Al3Hf (space group I4/mmm), free-standing 0.79 nm diameter [110] nanowire, D022 structure, 16 atoms per repeat, as Al12Hf4 | DFT-r2SCAN (remark: not checked against measurements; magnetic here, unlike the bulk, perhaps spuriously) | excess energy over the bulk crystal (0 K) 0.977 eV/atom | excess energy per nominal surface area (0 K) 1.82 J/m²